Calculated properties

DFT (PBEsol) gives chalcopyrite CuBS2 a mean atomic volume of 13.8 Å³ per atom.
rigid-ion Morse (force field) predicts that the barium lithium oxide BaLi2O2 (I4_1/amd, tetragonal) has a Voigt–Reuss–Hill shear modulus of 19.65 GPa, an E_Hill of 52.00 GPa, a C11 of 88.69 GPa, a C12 of 7.18 GPa, a C13 of 35.03 GPa and a C33 of 134.0 GPa.
DFT (PBEsol) gives the cadmium zinc antimonide CdZn2Sb2 (P-3m1, trigonal) an electronic DOS in a window of about ±0.4 eV centered on the Fermi energy of 0.290 states/eV per atom.
DFT (PBEsol) gives the iron rubidium potassium selenide Fe4RbKSe4 (P4/nmm, tetragonal) (2 + 2 superlattice) an electronic DOS in a window of about ±0.4 eV centered on the Fermi energy of 0.652 states/eV per atom, a spin polarization near E_F of 16.90 % and a max. atomic spin moment m_s of 2.721 Bohr magnetons.